Calculated properties

## amorphous Al2O3 with 7.2 OH per nm², reaction O-H* + MoO2Cl2 → O-MoO2Cl* + HCl at a full inhibitor layer of methanethiol (bound by MeSH + OH* → CH3S* + H2O; 4.5 per nm²), 1.11 nm² cell
r2SCAN+rVV10 results
remark: one patch of a glass that a learned potential made; the slab has a lower form
transition-state H–Cl distance (reacting atoms): 1.60 angstrom
transition-state Mo–O distance (reacting atoms): 1.95 angstrom
transition-state O–H distance (reacting atoms): 1.16 angstrom
transition-state Mo–Cl distance (reacting atoms): 3.21 angstrom